GW (G0W0 from r2SCAN) predicts that Ag2Al2SSe3 [#5] has a computed band gap Eg of 2.64 eV. HSE gives CoPdNi4 [P3m1] a computed band gap Eg of 0.00 eV. HSE predicts that a P dopant on a Sb site (PSb) in La3Au3Sb4 [#220] (1 in every 16 substituted) has a substitutional energy of 0.65 eV. HSE predicts that neutral interstitial Zn (Zn_i) in Zn3Al2Zr3N8 [#8] (32-atom simulation cell, with respect to the elemental phases) (remark: doubtful: it includes the strain energy of another functional's geometry) has an E_form of 3.13 eV. r²SCAN predicts that the (100) surface of Mg2Cd2ZnS5 [Imm2] (6.0 Å film) has a surface energy of 0.59 J/m2. r²SCAN gives a Mg dopant on a Ni site (MgNi) in LaNiO3 [#74] (1 in every 8 substituted) a DOS within ~0.4 eV of EF of 0.068 states/eV per atom, a spin polarisation of the electronic states near the Fermi level of 75.87 % and a largest on-site spin moment of 1.357 μ_B. GGA-PBEsol predicts that a S dopant on an O site (SO) in FeMoO4 [#216] (1 in every 16 substituted) has a unit cell dimension a of 8.341 Å, a ⟨dNN⟩ (dopant site, 2-fold coordination) of 2.229 Å and a relative variation of the volume per atom of -3.360 %. mTASK gives an In dopant on a Zn site (InZn) in Mg2ZnO3 [#131] (1 in every 4 substituted) a computed largest gap near EF of 3.001 eV and a computed ε(lowest unoccupied) − ε(highest occupied) of 0.138 eV. r²SCAN predicts that Mg substituting for Sn in Cu2ZnSnSe4 [I-42m] (1 in 5) has a computed ε(lowest unoccupied) − ε(highest occupied) of 0.000 eV. GGA-PBEsol gives LaSnSbO6 [#149] a CBM effective mass of 0.45 m_e. DFT-LDA gives a (100)-oriented surface of NiBi [#63] (3.7 Å thick film) (remark: doubtful: it includes the strain energy of another functional's geometry) a surface energy of 0.73 J/m2. GGA-PBEsol gives a neutral Ta vacancy (VTa) in Ta2RuPt [#139] (calculated in a cell of 32 atoms) a DOS within ~0.4 eV of EF of 0.735 states/eV per atom. GGA-PBEsol gives MgGaAlSe2TeS [#1] a CBM effective mass of 0.22 m_e. DFT-LDA predicts that Ni2Cu7 [#162] (remark: doubtful: it includes the strain energy of another functional's geometry) has a ΔHf of 0.02 eV atom⁻¹. HSE predicts that a (010)-oriented surface of Y4ZnGa3 [#44] (10.7 Å thick film) has a DOS within ~0.2 eV of EF of 0.748 states/eV per atom. r²SCAN gives a neutral H interstitial defect (H_i) in Co3Se4O10Cl2 [#12] (38-atom simulation cell, with respect to the elemental phases) an E_form of 0.16 eV. r2SCANh predicts that MgGaSnN3 [#9] has a computed largest gap near EF of 2.404 eV and a computed ε(lowest unoccupied) − ε(highest occupied) of 2.404 eV. PET-OMat-S+D3(BJ) (machine-learned potential) gives K8Na3LiP4 [#44] an atomic volume of 28.4 Å³/atom. HSE gives a Te dopant on a S site (TeS) in hexagonal ZnS (12.5% Te substitution) a unit cell dimension a of 3.898 Å, a c-axis lattice parameter of 6.386 Å, a ⟨dNN⟩ (dopant site, 4-fold coordination) of 2.563 Å and a relative variation of the volume per atom of 5.145 %. r²SCAN gives a neutral Cu-on-Al antisite defect (CuAl) (site 5 of 5) in Ag2Cu5Al5 [#156] (48-atom simulation cell, with respect to the elemental phases) (remark: doubtful) an E_form of -0.51 eV. HSE predicts that a (100)-oriented surface of CaZnGa3 [#107] (8.3 Å thick film) (remark: doubtful: it includes the strain energy of another functional's geometry) has a surface energy of 0.85 J/m2. GGA-PBEsol predicts that ZrPdIn2 [#63] has a softest optical mode frequency at q = 0 (negative if unstable) of 55.95 1/cm. vdW-DF-cx gives a Ta dopant on a W site (TaW) in ω-WB2 (1 in every 16 substituted) a DOS within ~0.4 eV of EF of 0.264 states/eV per atom. GGA-PBEsol predicts that a Pt dopant on a Pd site (PtPd) in La2Pd2Pb [#127] (1 in every 12 substituted) has a substitutional energy of -0.52 eV.